Computed values

crystal  space group  system  functional  remark  result  measured
In3Ga3Al2N8  C222  B substituting for Al, 25% B  DSH  -  calculated maximum bandgap in the neighbourhood of the Fermi energy 2.547 eV; calculated E_LUMO − E_HOMO 2.547 eV  -
monoclinic TlGaO₂  C2/m  Ge atom occupying a Ga lattice site (Ge_Ga), site fraction 1/6  MGGAC  -  calculated maximum bandgap in the neighbourhood of the Fermi energy 1.027 eV; calculated E_LUMO − E_HOMO 0.000 eV  -
rhombohedral graphite (C)  R-3m  Li substituting for C, 1 in 50  HSE06  -  calculated maximum bandgap in the neighbourhood of the Fermi energy 0.387 eV; calculated E_LUMO − E_HOMO 0.387 eV; total magnetization of the cell 3 Bohr magnetons; maximum spin magnetic moment on a single atom 0.470 Bohr magnetons  undoped C (diamond, Fd-3m): band gap = 5.5 eV (bulk)
chalcopyrite ZnSiP2  I-42d  -  PBE0  -  calculated maximum bandgap in the neighbourhood of the Fermi energy 2.665 eV; calculated E_LUMO − E_HOMO 2.665 eV  band gap = 2.17 eV (chalcopyrite)
post-perovskite NaZnF₃  Cmcm  neutral F monovacancy (V_F) (site 1 of 2), 30-site supercell  ωB97X  doubtful  calculated maximum bandgap in the neighbourhood of the Fermi energy 5.144 eV; total magnetization of the cell 1 Bohr magnetons  -
Mg2RuH4  Cmcm  Os substituting for Ru, 1 in 8  r2SCAN+rVV10  -  calculated maximum bandgap in the neighbourhood of the Fermi energy 1.188 eV; calculated E_LUMO − E_HOMO 1.188 eV  -
LiLa2FeO6  R-3  Ba substituting for La, 1 in 8  r2SCAN  not the ground state  calculated maximum bandgap in the neighbourhood of the Fermi energy 1.180 eV; calculated E_LUMO − E_HOMO 0.000 eV  -
hexagonal RbPbAs  P6₃mc  neutral As monovacancy (V_As), 24-site supercell  r2SCAN+rVV10  doubtful: the cell, or its vacuum, may be too small for this result  calculated maximum bandgap in the neighbourhood of the Fermi energy 0.359 eV  -